[RPBE//rev-vdW-DF2] Ni(tmeda)Cl adsorbed on Ni-terminated δ-Ni2Si(100) (axes b < a < c), tmeda: tetramethylethylenediamine (remark: the same calculation in rev-vdW-DF2 missed its lab check; some starts fell apart, so it may be short-lived): formation energy E_f with respect to solid nickel and gaseous CH4, NH3, HCl and H2 = 5.90 eV
[DFT-r2SCAN] amorphous InGaZnO4 of low density (4.75 g/cm³), In atom (bonded to 4 O at 2.02 to 2.09 Å), defect-free, quenched sample 7 (remark: such values missed their lab check, which had only other elements; a learned potential made the glass): QCC C_Q for In-115 = 364 MHz, quadrupole asymmetry parameter η = 0.10
[ωB97M-V//r²SCAN+rVV10] Cr(CO)6 adsorbed on the fluorinated α-Al2O3(0001) surface with a bridging F density of 15.3 nm⁻², molecularly adsorbed at 0.73 per nm² (remark: not checked against measurements): E_ad (negative values indicate attraction to the surface) = -0.39 eV
[DFT-HSE06] hafnon (hafnium orthosilicate), C dopant on an O site (remark: an unsure finite-size correction; the host's gap may be too narrow): (6+/4+) CTL above the VBM = 1.42 eV, (6+/4+) CTL below the CBM = 5.80 eV
[DFT-r2SCAN] aluminum antimonide (AlSb) (F-43m), 1/6[11-2](111) slip, glide set, 3% compressive strain normal to the slip plane, including the work done against the constant normal stress (remark: not checked against measurements): unstable stacking-fault energy, relaxed only along the normal = 1232 mJ/m², position of the unstable stacking fault as a fraction of the slip vector (normal relaxation only) = 0.5, theoretical shear strength from the maximum slope of the γ-surface slip path, with relaxation only perpendicular to the slip plane = 16.08 GPa, GSFE at full slip (normal relaxation only) = 43.4 mJ/m²
[r²SCAN+rVV10] AlN(0001) surface with three quarters of its outermost Al atoms capped by NH2 and the remainder by NH3, etch step *Al + *NH2 + HCl(g) → *Al-Cl + NH3(g) (HCl turning NH2 into NH3), cell area 1.00 nm² (remark: other bonds change too; the polar slab has an unscreened field): change in zero-point energy from isolated reactants to isolated products = 0.05 eV
[r²SCAN molecular dynamics] (100)-oriented Si slab with a 2×1 reconstruction and every dimer atom singly terminated by Cl, one impact of a neutral 50 eV Ar atom, incident at 75° from the normal, on a line that passes 0.97 Å from Cl 1.9 Å above the top and 0.70 Å from Cl 1.9 Å above the top, slab at 0 K (remark: one trajectory, not a mean): residual kinetic energy of the retained atoms when the run ends at 180 fs = 1.91 eV, ΔE_pot at end of run (180 fs) = 3.63 eV, energy lost to the surrounding solid (modeled as damping) by the end of the simulation at 180 fs = 0.28 eV
[ωB97M-V//ωB97X-D3(BJ)] gas-phase dissociation tBuCOOH⁺ → CH3C(CH2)(CH3)C(O)OH + H⁺, parent molecule: pivalic acid (remark: not checked against measurements): dissociation energy D_0 = 7.95 eV
[DFT-PBEsol] TiN (Fm-3m), step along [011] on the (100) surface, unreconstructed, one layer high, from the vicinal (9 -1 1) surface with terraces 13.4 Å wide, lowest-energy edge termination in PBEsol at midway chemical potentials, whose least coordinated atom is N with 3 neighbours, with 0.5 more N atoms per period than the crystal and its terraces would have: step relaxation energy per period (unrelaxed minus relaxed) = 695 meV, number of missing neighbors within 2.53 Å per step period, in excess of those of the terraces = 2, unit cell length along the step edge = 2.98 Å, height difference between adjacent terraces = 2.11 Å
[ωB97X-D3(BJ)] gaseous C3F8, name: octafluoropropane: energy of zero-point vibrations = 1.148 eV
[ωB97M-V//ωB97X-D3(BJ)] gas-phase unimolecular decomposition of the WSF cation to WS + F⁺ (remark: not checked against measurements; a ground state's spin is unsure): dissociation energy D_0 = 14.89 eV
[rev-vdW-DF2//r²SCAN+rVV10] clean (0001) surface of ruthenium, reaction Ru(dmbd)(CO)3 → Ru(dmbd)(CO)3* (between the inhibitors; Ru(dmbd)(CO)3 = tricarbonyl(2,3-dimethylbutadiene)ruthenium) at a full inhibitor layer of acetylacetone (enol) (bound by Hacac → C5H7O2* + ½ H2; 2.5 per nm²), less one molecule per cell,, surface cell area 1.57 nm² (remark: not checked against measurements; other bonds change too): reaction energy to the adsorbed products, relative to the separated reactants = -2.81 eV
[rev-vdW-DF2] hydroxylated α-cristobalite SiO2(101) (single silanols, 4.9 OH/nm²), band of the O-H stretch of weakly hydrogen-bonded OH bonded to Si (the higher in wavenumber of 2 such; one mode per cell) at the reacting site before the step Hf-O-H* + HfCl4 → Hf-O-HfCl3* + HCl (earlier: HfCl4 binds at O-H and loses Cl as HCl, then H2O replaces the grafted group's Cl with OH, releasing HCl (three times)), 1.6 nm² surface cell (remark: not checked against measurements): out-of-plane IR intensity per cell = 14 km/mol
[r²SCAN+rVV10] hydroxylated rutile SnO2(110) with 4.7 terminal OH and 4.7 bridging OH per nm², reaction O-H* + SnI4 → O-SnI3* + HI (first ligand exchange), 1.29 nm² supercell (remark: sensitive to the slab's thickness): ΔZPE_ads before reaction = 0.01 eV
[HSE06 ΔSCF on r²SCAN+rVV10 geometries] (-111)-oriented monoclinic HfO2 after surface hydroxylation (2.3 × 10¹⁴ terminal and 2.3 × 10¹⁴ bridging OH groups/cm²), Se atom (in HSe; bonded to H, and to Hf of the surface; accepting an H bond from O) of reacted H2Se (split into HSe (on Hf) and H (on O)), adsorbate coverage of 0.76 per nm² (remark: not checked against measurements; other products may be lower): ΔBE(Se 3d5/2) vs. gas-phase H2Se (reference Se bonded to 2 H) = -3.45 eV
[PBE0-D3(BJ)//ωB97X-D3(BJ)] reaction C3F3(g) + e⁻ → CF2⁺(g) + C2F⁻(g) + e⁻, parent molecule: trifluoropropargyl radical (remark: not checked against measurements): 0 K thermochemical threshold energy = 12.53 eV